{"compound": "Ca3SiGe5", "space_group": "R3", "system": "-2.4% biaxial strain in the (0001) plane", "method": "LDA", "D(E) averaged from about 0.2 eV below to about 0.2 eV above EF [states/eV per atom]": 0.101}
{"compound": "Ga2PC2", "space_group": "I4/mmm", "system": "on the lattice of Ga2BC2", "method": "PBEsol", "D(E) averaged from about 0.2 eV below to about 0.2 eV above EF [states/eV per atom]": 0.264}
{"compound": "Fe2Co3Ni3", "space_group": "Fmmm", "system": "-3% uniaxial strain along [010]", "method": "PBEsol", "D(E) averaged from about 0.2 eV below to about 0.2 eV above EF [states/eV per atom]": 0.869, "spin polarization P close to the Fermi level [%]": -57.30, "largest single-site spin moment (m_max) [μ_B]": 2.637, "strain energy [meV atom⁻¹]": 4.499, "σ (uniaxial, tension positive) [GPa]": -4.102}
{"compound": "ZrPt2NiGe4", "space_group": "Pm", "method": "r2SCAN", "D(E) averaged from about 0.2 eV below to about 0.2 eV above EF [states/eV per atom]": 0.467}